Formula, Symmetry, Functional, Density ρ [g cm⁻³], E_hull (compound itself excluded from the hull) [meV atom⁻¹], Cohesive energy (E_coh) [eV/atom], DOS at the Fermi level [per eV per atom]
TcFe2Co, "Fm-3m, #225", r²SCAN, 9.00, 207, 4.99, 0.67